Computed values

HSE06 on r2SCAN geometries predicts that an O atom (bonded to 1 In, 1 Ga and 1 Zn; 3.97 Å from the defect) at an O vacancy holding one H (charge +1; as H on metal; the missing O was bonded to 2 In, 1 Ga and 1 Zn; nearest metals In at 2.0 Å, Zn at 2.1 Å, Ga at 2.2 Å, In at 2.8 Å and Zn at 3.2 Å) in InGaZnO4 (amorphous) (remark: such values missed their lab check; a learned potential made the glass) has a ¹⁷O quadrupole coupling constant (C_Q) of 4.48 MHz.